{"formula": "VFePtPd", "sg": "I4̄m2", "case": "(100)-oriented surface, 3.8 Å slab", "xc": "r²SCAN+rVV10", "electron work function [eV]": 4.61}
{"formula": "NiAu₄Cu₅", "sg": "P4/mmm", "case": "(110)-oriented surface, 7.9 Å slab", "xc": "HSE06", "electron work function [eV]": 4.75}
{"formula": "PdCu₈", "sg": "I4/mmm", "case": "(100)-oriented surface, 7.6 Å slab", "xc": "PBEsol", "electron work function [eV]": 4.52}
{"formula": "Ru₄PdSi₅", "sg": "P4/mmm", "case": "(101)-oriented surface, 11.4 Å slab", "xc": "WC", "electron work function [eV]": 4.64}
{"formula": "Mg₃ScNi₄", "sg": "P4/mmm", "case": "(110)-oriented surface, 10.9 Å slab", "xc": "PBEsol", "electron work function [eV]": 4.06}
{"formula": "RhO₂", "sg": "Pa3̄", "case": "(110)-oriented surface, 6.8 Å slab", "xc": "LDA", "electron work function [eV]": 5.93}
{"formula": "fcc RuH", "case": "(001)-oriented surface, 11.9 Å slab", "xc": "r2SCAN", "electron work function [eV]": 5.14}
{"formula": "Hf₃MoRu₂", "sg": "P4/mmm", "case": "(110)-oriented surface, 11.4 Å slab", "xc": "r2SCAN", "electron work function [eV]": 4.33}
{"formula": "FeCo₄Ni₈", "sg": "C2/m", "case": "(100)-oriented surface, 11.6 Å slab", "xc": "HISS", "remark": "doubtful: the run may have ended in a false, metastable or unconverged electronic or spin state", "electron work function [eV]": 3.88}
{"formula": "ZrTiSi", "sg": "I4/mmm", "case": "(001)-oriented surface, 22.0 Å slab", "xc": "HSE12s", "electron work function [eV]": 3.33}
{"formula": "Co₂GaGe₂", "sg": "P3̄m1", "case": "(0001)-oriented surface, 14.1 Å slab", "xc": "r²SCAN+rVV10", "electron work function [eV]": 4.88}
{"formula": "TiPd", "case": "(100) film, about 11 Å thick, with Pt for the outermost Pd", "xc": "PBEsol", "electron work function [eV]": 4.15}
{"formula": "ScTi3In3", "sg": "P63/m", "case": "(0001) surface, 9.4 Å film", "xc": "r²SCAN+SOC", "electron work function [eV]": 4.16}
{"formula": "Mg₆In₂N", "sg": "Fm3̄m", "case": "(111)-oriented surface, 10.2 Å slab", "xc": "r2SCAN", "electron work function [eV]": 3.83}
{"formula": "TiRhAs", "sg": "F4̄3m", "case": "(110)-oriented surface, 10.3 Å slab", "xc": "LDA", "electron work function [eV]": 4.41}
{"formula": "TaMoSe4", "case": "neutral Ta-on-Mo antisite in a sheet, 36-atom cell", "xc": "r2SCAN", "electron work function [eV]": 5.59}
{"formula": "RhCu₅", "sg": "R32", "case": "(101̄0)-oriented surface, 3.8 Å slab", "xc": "HSE12", "electron work function [eV]": 4.55}
{"formula": "LuZnSn₂", "case": "film, in (100) orientation,, roughly 8 angstroms thick", "xc": "HSE06", "electron work function [eV]": 3.94}
{"formula": "IrCuZnGa", "sg": "I4̄m2", "case": "(100)-oriented surface, 9.5 Å slab", "xc": "PBEsol", "electron work function [eV]": 4.58}
{"formula": "Zr₂NiZn₃", "case": "film, in (101̄0) orientation,, with a thickness of about 9 Å, orientation given in the ordered crystal's own axes", "xc": "PBEsol", "electron work function [eV]": 3.76}
{"formula": "BaIrNiCu", "sg": "R3m", "case": "(112̄0)-oriented surface, 8.4 Å slab", "xc": "r2SCAN", "electron work function [eV]": 3.37}
{"formula": "Sc₄Ru₃Fe", "sg": "I4/mmm", "case": "(100)-oriented surface, 6.7 Å slab", "xc": "PBEsol", "electron work function [eV]": 4.23}
{"formula": "Sr₂NiO₃Cl", "sg": "P4/nmm", "case": "(100)-oriented surface, 9.5 Å slab", "xc": "HSE06", "electron work function [eV]": 5.01}
{"formula": "Ti₂Si", "sg": "P6₃/mmc", "case": "(101̄0)-oriented surface, 3.8 Å slab", "xc": "r2SCAN", "electron work function [eV]": 4.01}